Simulation summary

* pair of neutral Tc and Re atoms in vacuum, unrestricted formalism, lowest electronic state obtained: scalar-relativistic r2SCAN expectation value of S² at a separation of 0.35 Å 2.01, expectation value of S² at a separation of 0.4 Å 0.78, expectation value of S² at a separation of 0.45 Å 6.01, expectation value of S² at a separation of 0.5 Å 6.00, expectation value of S² at a separation of 0.6 Å 6.00, expectation value of S² at a separation of 0.7 Å 6.00
* Si2N2O (disilicon dinitride oxide) in Cmc2_1, mode I cleavage on (110), sinoite, axes with c < b < a, cut at a 1.47 Å gap between atomic planes, both slabs ending in N: PBEsol on rescaled r2SCAN geometries (remark: not checked against measurements) relaxed cleavage energy (sum over both faces, 1×1 cell) 3.87 J/m², unrelaxed work of separation (both surfaces combined) 5.41 J/m², maximum traction under rigid separation (estimated at the r2SCAN peak-traction opening) 42.3 GPa
* pristine Al(111), Cl atom (in BCl2; bonded to B) of the adsorbed product of the step BCl3 → BCl2* + Cl*, 0.91 nm⁻² coverage: RPBE ΔSCF on r2SCAN+rVV10 geometries (remark: its lab check passed, but had no case like this; the product may have lower forms) Cl 2p3/2 binding energy (referenced to the Fermi level, calibrated to one measured line) 198.95 eV
* α-cristobalite SiO2(101) with 4.9 single silanols per nm², band of the Si-O stretch of OH bonded to Al and Si (one mode per cell) at the reacting site after the step Al-O-H* + HfCl4 → Al-O-HfCl3* + HCl (earlier: AlMe3 monomer binds at O-H and loses Me as CH4, then H2O replaces the grafted group's Me with OH, releasing CH4 (twice)), 1.6 nm² cell: r2SCAN+rVV10 (remark: the product may have lower forms) bond length averaged over the stretching bonds 1.677 angstrom, interatomic force constant along the bond axis, from the Cartesian Hessian 18.3 eV/Å²
* bilayer of H-WSTe (S-W-Te from the bottom) on H-WSTe (Te-W-S from the bottom) in AbA CbC stacking, stacking sequence read from the bottom up, capital letters denote anions: LDA (remark: not checked against measurements) energy difference ΔE with respect to the AbA BaB stacking order -1.13 meV per unit cell, interlayer spacing d (between the facing atomic planes) 2.790 angstrom, interlayer shear mode frequency in the rigid-layer approximation 17.4 cm-1, rigid-layer compressional mode frequency 24.5 cm-1
* alpha-SnO in P4/nmm, interstitial Mo: HSE06 (remark: an unsure finite-size correction; a lower state may be missing; less sure for a partly filled d or f shell; this method missed its lab check) (0/+) level's depth below the conduction band minimum 0.02 eV
* AlH3(N(CH3)3) on the (111) surface of platinum: optB88-vdW//rev-vdW-DF2 (remark: the same calculation in rev-vdW-DF2 missed its lab check on binding energies) adsorption free energy in the harmonic approximation at 200 °C and 10 Pa 0.51 eV, adsorption free energy in the harmonic approximation at 300 °C and 10 Pa 0.74 eV, adsorption free energy in the harmonic approximation at 400 °C and 10 Pa 0.97 eV
* bare Ru(0001) surface, band of the C-C stretch of CH bonded to two C and Ru (mixed with the skeletal bend at Ru bonded to two C and 9 Ru; the 4th highest in wavenumber of 5 such; one mode per cell) at the reacting site after the step RuCp2 → Ru(C5H5)* + C5H5*, slab model with a cell area of 1.0 nm²: rev-vdW-DF2 (remark: the product may have lower forms) bond length averaged over the stretching bonds 1.467 angstrom
* Ta2C in P-3m1, dissolved Fe, rich limits set by the pure elements or spontaneous vacancies, ignoring other compounds: PBEsol on r2SCAN geometries (remark: not checked against measurements) activation energy for interstitial diffusion at equilibrium under Ta-rich conditions, referenced to the most stable site 4.40 eV, activation energy for interstitial diffusion at equilibrium under C-rich conditions, referenced to the most stable site 5.40 eV
* cubic ZnS (F-43m) doped with In on 6.25% of the Zn sites (1.6×10²¹ cm⁻³), periodic dopants in charge state q = 0, undoped lattice parameters from r2SCAN, w/o SOC: HSE06 on r2SCAN geometries (remark: not checked against measurements) theoretical average energy above Ev of the dopant-induced gap band in the majority-spin channel 2.84 eV, theoretical in-gap impurity band minimum above the VBM (majority spin) 2.46 eV, theoretical highest energy of the dopant-induced gap band in the majority spin channel with respect to the VBM 2.87 eV, in-gap impurity band filling (majority spin) 100 %, projection of the spin-up (majority) in-gap impurity band onto the In atom 43 %, contribution from the neighbours of In to the impurity band in the band gap (majority spin) 45 %
* amorphous Ga-Zn-O with Ga:Zn = 5:1, Ga atom (with a share of the trapped electrons; neighbours O at 1.90, 1.94 and 1.95 Å; H at 2.07 Å; nearest metal Ga at 2.57 Å; 1.61 Å from the defect) at an O vacancy holding one H (charge -1; as H on metal; the missing O was bonded to 3 Ga; nearest metals Ga at 1.6 Å, Ga at 1.7 Å, Ga at 2.2 Å, Ga at 3.2 Å and Ga at 3.3 Å): r²SCAN (remark: such values missed their lab check; a learned potential made the glass; metals trap two of the electrons) ⁷¹Ga quadrupole coupling C_Q (eQV_zz/h) -20.8 MHz, electric field gradient asymmetry parameter 0.85
* Ni(CO) adspecies on the Al termination of NiAl(100): rev-vdW-DF2 (remark: this method missed its lab check) formation energy (reference phases: Ni(s), CH4(g), H2O(g), H2(g)) 0.49 eV
* reaction Ti(N(CH3)2)3(Cp)* + H* → Ti(N(CH3)2)2(Cp)* + HN(CH3)2* on Si-terminated TiSi(210) (axes b < c < a): harmonic transition-state theory on rev-vdW-DF2 (remark: this method missed its lab check on barriers; only an estimate, as no saddle converged; further bonds break past the saddle) lg(kf/s⁻¹) at 200 °C, site-normalised, unit coverages 0.3, lg(kf/s⁻¹) at 300 °C, site-normalised, unit coverages 2.5, lg(kf/s⁻¹) at 400 °C, site-normalised, unit coverages 4.0, 300 °C reverse rate constant per site at unit coverages, log10(k/s⁻¹) -9.4
* amorphous La2O3, reaction La-O + HBr → La-Br + H-O of one molecule with one La-O bond, at one 2.48 Å bond picked as typical, with the attacked La bonded to 7 O, and the leaving O to 4 La at angles of 93°, 98° and 103° to the bond, in the product: r2SCAN+rVV10 (remark: a learned potential made the glass; other bonds change too; the molecule falls apart with no barrier; the attacked bond doesn't fully break) La–O distance for the scissile bond (attacked to departing atom) 2.60 angstrom, d(La–Br) between the attacked atom and the Br from the molecule 3.10 angstrom, distance between the attacking molecule's bromine and the transferring hydrogen 2.42 angstrom, r(leaving O···transferred H) 0.97 angstrom
* TS of the protolysis MoOCl3(g) + HCOOH(g) → MoO(HCOO)Cl2(g) + HCl(g), on the doublet surface: ωB97X-D3(BJ) length of the developing hydrogen–chlorine bond 1.35 angstrom, Mayer bond order between the bond-forming H and Cl atoms 0.79
* amorphous multicomponent oxide with In, Ga and Zn cations in a mole ratio of 1:3:2, O atom (bonded to 2 In and 1 Ga at 1.87 to 2.20 Å), quenched structure 8, no defects: HSE06 on r2SCAN geometries (remark: such values missed their lab check; a learned potential made the glass) electric quadrupole coupling constant C_Q of the O-17 nucleus 4.18 MHz